monteponite (CdO) | SOGGA | reflectivity R(λ = 589 nm): 23.14 % | refractive index at a wavelength of 589 nm: 2.720 | extinction coefficient at 589 nm: 0.563 | refractive index at a wavelength of 193 nm: 2.236 | extinction coefficient at 193 nm: 1.528 [measured: refractive index = 2.49 (monteponite (halite type), at 589 nm)]
HgTe [F-43m], Sb substituting for Hg, 25% Sb | mBJ | reflectivity R(λ = 589 nm): 40.34 % | refractive index at a wavelength of 589 nm: 3.226 | extinction coefficient at 193 nm: 1.563
tetragonal Zr3Fe2Cu [P4/mmm, tetragonal] | DFT (PBEsol) | reflectivity R(λ = 589 nm): 57.48 % | refractive index at a wavelength of 589 nm: 3.541 | extinction coefficient at 589 nm: 3.562 | refractive index at a wavelength of 193 nm: 1.042 | extinction coefficient at 193 nm: 2.522
Cu2Au3Sn [P1] | DFT (PBEsol) (remark: doubtful: the cells may differ in a second way, such as a distortion that only some of them made, so their differences needn't come from the stated change) | reflectivity R(λ = 589 nm): 67.46 % | refractive index at a wavelength of 589 nm: 1.982 | extinction coefficient at 589 nm: 3.933 | refractive index at a wavelength of 193 nm: 1.369 | extinction coefficient at 193 nm: 1.803
tetragonal LaBiO2I2 [P4mm, tetragonal] | evGW0@r2SCAN | reflectivity R(λ = 589 nm): 16.91 % | refractive index at a wavelength of 589 nm: 2.397 | extinction coefficient at 589 nm: 0.000 | refractive index at a wavelength of 193 nm: 2.763 | extinction coefficient at 193 nm: 1.839
rhombohedral Ba4IrS6 [R-3c, rhombohedral] | MN12-L | reflectivity R(λ = 589 nm): 19.86 % | refractive index at a wavelength of 589 nm: 2.600 | extinction coefficient at 589 nm: 0.130 | refractive index at a wavelength of 193 nm: 1.775 | extinction coefficient at 193 nm: 1.441
cubic TaAg [Pm-3m, cubic] | DFT (LDA) | reflectivity R(λ = 589 nm): 55.45 % | refractive index at a wavelength of 589 nm: 2.244 | extinction coefficient at 589 nm: 3.102 | refractive index at a wavelength of 193 nm: 2.090 | extinction coefficient at 193 nm: 2.291
Li4Ag3 [I4/mmm] | DFT (r2SCAN) | reflectivity R(λ = 589 nm): 86.60 % | refractive index at a wavelength of 589 nm: 0.650 | extinction coefficient at 589 nm: 4.084 | refractive index at a wavelength of 193 nm: 0.758 | extinction coefficient at 193 nm: 1.138
tetragonal IrPb4 [P4/nbm, tetragonal] | rev-vdW-DF2 | reflectivity R(λ = 589 nm): 61.83 % | refractive index at a wavelength of 589 nm: 2.949 | extinction coefficient at 589 nm: 3.912 | refractive index at a wavelength of 193 nm: 0.687 | extinction coefficient at 193 nm: 2.096
cubic Cd3SbBr3 [Pm-3m, cubic] | mBEEF | reflectivity R(λ = 589 nm): 26.95 % | refractive index at a wavelength of 589 nm: 2.819 | extinction coefficient at 589 nm: 0.923 | refractive index at a wavelength of 193 nm: 1.468 | extinction coefficient at 193 nm: 1.136
cubic Ru5Pt3Al8 [Pm-3m, cubic] | DFT (r2SCAN) (remark: doubtful) | reflectivity R(λ = 589 nm): 47.04 % | refractive index at a wavelength of 589 nm: 2.938 | extinction coefficient at 589 nm: 2.585
CdI2-type NiO2, substitutional As impurity at the O site, sublattice concentration 1/18 | r2SCAN+rVV10 | reflectivity R(λ = 589 nm): 43.31 % | refractive index at a wavelength of 589 nm: 3.755 | extinction coefficient at 589 nm: 1.971 | refractive index at a wavelength of 193 nm: 1.163 | extinction coefficient at 193 nm: 1.438
Hf3ScAs2 [P-4m2] | DFT (r2SCAN) | reflectivity R(λ = 589 nm): 47.45 % | refractive index at a wavelength of 589 nm: 3.093 | extinction coefficient at 589 nm: 2.606 | refractive index at a wavelength of 193 nm: 2.035 | extinction coefficient at 193 nm: 2.167
cubic GdCu4In [F-43m, cubic] | DFT (r2SCAN) | reflectivity R(λ = 589 nm): 72.68 % | refractive index at a wavelength of 589 nm: 3.361 | extinction coefficient at 589 nm: 5.495 | refractive index at a wavelength of 193 nm: 0.905 | extinction coefficient at 193 nm: 2.126
hexagonal Ca3Sb2P [P63, hexagonal] | r2SCAN+D4 | reflectivity R(λ = 589 nm): 34.38 % | refractive index at a wavelength of 589 nm: 3.750 | extinction coefficient at 589 nm: 0.543 | refractive index at a wavelength of 193 nm: 1.587 | extinction coefficient at 193 nm: 1.690
stannite Cu2HgGeTe4 [I-42m, tetragonal] | DFT (r2SCAN) | reflectivity R(λ = 589 nm): 32.54 % | refractive index at a wavelength of 589 nm: 3.078 | extinction coefficient at 589 nm: 1.273 | refractive index at a wavelength of 193 nm: 1.593 | extinction coefficient at 193 nm: 2.072